Calculated properties

Q: What does r2SCAN+rVV10 give for Ge<sub>2</sub>Te<sub>3</sub> in R-3m?
A: The closest Ge–Te contact distance is 2.78 Å.

Q: What does r2SCAN+rVV10 give for MgAl2Se4 in R-3m?
A: The closest Al–Se contact distance is 2.29 Å and the closest Mg–Se contact distance is 2.66 Å.

Task: estimate the r²SCAN result for CdGa4P4S in R3m.
Answer: closest Ga–S contact distance 2.30 Å, closest Ga–P contact distance 2.36 Å and closest Cd–P contact distance 2.50 Å

Q: What does r²SCAN give for ordered In<sub>0.5</sub>Al<sub>0.5</sub>P in I-42d?
A: The closest Al–P contact distance is 2.37 Å and the closest In–P contact distance is 2.55 Å.

Task: estimate the r²SCAN result for Zr<sub>5</sub>CN<sub>4</sub> in R-3m.
Answer: closest Zr–N contact distance 2.29 Å and closest Zr–C contact distance 2.30 Å

Task: estimate the r2SCAN+U result for Ba<sub>2</sub>VSi<sub>2</sub>O<sub>8</sub> in P4bm.
Answer: closest Si–O contact distance 1.59 Å, closest V–O contact distance 1.63 Å and closest Ba–O contact distance 2.66 Å

Q: What does r2SCAN+rVV10 give for C<sub>14</sub>H<sub>10</sub>MnN<sub>6</sub>Ni in C2/m?
A: The closest C–H contact distance is 1.08 Å, the closest C–N contact distance is 1.16 Å, the closest Ni–C contact distance is 1.83 Å and the closest Mn–N contact distance is 2.18 Å.

Q: What does r2SCAN+rVV10 give for HfP<sub>2</sub>S<sub>6</sub> in R3?
A: The closest P–S contact distance is 2.03 Å and the closest Hf–S contact distance is 2.55 Å.

Q: What does r²SCAN give for Li<sub>7</sub>TaO<sub>6</sub> in R3?
A: The closest Li–O contact distance is 1.86 Å and the closest Ta–O contact distance is 1.98 Å.

Task: estimate the r2SCAN+rVV10 result for SrZnAsI in R-3m.
Answer: closest Zn–As contact distance 2.56 Å, closest Sr–As contact distance 3.15 Å and closest Sr–I contact distance 3.21 Å

Task: estimate the r²SCAN result for ScZr<sub>5</sub>N<sub>4</sub> in C2/m.
Answer: closest Zr–N contact distance 2.21 Å and closest Sc–N contact distance 2.23 Å

Task: estimate the r2SCAN+rVV10 result for LiI·H2O in Pmma.
Answer: closest O–H contact distance 0.98 Å, closest Li–O contact distance 2.04 Å and closest H–I contact distance 2.64 Å

Task: estimate the r²SCAN result for bixbyite gadolinium oxide.
Answer: closest Gd–O contact distance 2.29 Å

Task: estimate the r2SCAN+rVV10 result for BaRuP in P4/nmm.
Answer: closest Ru–P contact distance 2.33 Å and closest Ba–P contact distance 3.32 Å

Task: estimate the r2SCAN+U result for Sr<sub>2</sub>Ti<sub>6</sub>O<sub>13</sub> in C2/m.
Answer: closest Ti–O contact distance 1.79 Å and closest Sr–O contact distance 2.60 Å

Task: estimate the r²SCAN result for La2NiRuO6 in P21/c.
Answer: closest Ru–O contact distance 2.00 Å, closest Ni–O contact distance 2.04 Å and closest La–O contact distance 2.39 Å